Calculated properties

extra O atom at an interstitial site near the amorphous HfO2/amorphous InGaZnO4 interface, 1.1 Å into the amorphous HfO2 from interface 2, bonded to 1 Hf + 1 O + 1 Zn at charge +2, bonded to 3 Hf at charge -2 / HSE06 (remark: one site in one model; this method missed its lab check) / Fermi-contact term A_iso for O-17, atom of highest spin density, q = -1: -54.6 MHz